formula & symmetry & case & functional & remark & result \\
\hline
hexagonal Hf$_3$TiN$_5$ & P6$_3$/mmc, No. 194 & - & r2SCAN & - & volume 11.9 Å3/atom \\
orthorhombic Hf$_3$Se & Cmcm, No. 63 & - & r2SCAN & - & ΔH$_f$ -0.64 eV/atom \\
SrSn2Se5 & P63/mcm & - & r2SCAN & - & volume 29.0 Å3/atom \\
orthorhombic Zn$_2$SeS & Pna2$_1$, No. 33 & light: 405, lifetime: 1, gap: HSE06, bands: semilocal & AMSET (on r2SCAN's bands) & - & electron mobility in the cell 337.2 cm²/(V s); μ$_h$ in the photovoltaic cell 25.4 cm²/(V s) \\
Mn4OsPd3 & I4mm & - & r2SCAN & - & ΔH$_f$ -0.21 eV/atom \\
tetragonal NbMn$_4$P$_2$ & P4$_2$/mnm, No. 136 & - & r2SCAN & - & ρ 7.16 g/cm³; ΔE vs. competing phases 127 meV atom⁻¹; energy of cohesion 4.21 eV/atom; DOS at the Fermi level 0.56 per eV per atom \\
triclinic CuFeNbO$_6$ & P$\bar{1}$, No. 2 & - & r2SCAN+U & - & ΔH$_f$ -1.79 eV/atom \\
monoclinic AgGeSiTe$_4$ & P2/c, No. 13 & - & r2SCAN+rVV10 & - & volume 31.0 Å3/atom \\
monoclinic Hf$_2$Sn$_4$Nb$_2$O$_{13}$ & C2, No. 5 & - & HSE06 & - & computed minimum direct band gap 2.82 eV \\
GeV2S5 & P-4m2 & - & r2SCAN+rVV10 & - & computed minimum direct band gap 0.24 eV \\
rhombohedral Cd$_2$AlSbSe$_2$ & R3m, No. 160 & - & HSE06 & - & computed bandgap 1.09 eV \\
Zr2TeBr2 & P63/mmc & - & r2SCAN+D4 & - & ΔH$_f$ -1.31 eV/atom \\
calcite-type VBO$_3$ & - & - & r2SCAN+U & - & bulk elastic modulus 204 GPa \\
orthorhombic Mn$_2$TiSe$_4$ & Cmmm, No. 65 & - & a test of r2SCAN's magnetic order (no splitting calculated) & not an altermagnet, but too close in energy to one to be ranked & average altermagnetic spin splitting (HSE06) 0.000 eV \\
Y2Mg3P4 & P2/m & - & r2SCAN+rVV10 & - & ΔH$_f$ -1.26 eV/atom \\
monoclinic Cu$_2$CdGeTe$_3$Se & Cm, No. 8 & - & HSE06+D3 & - & volume 26.0 Å3/atom \\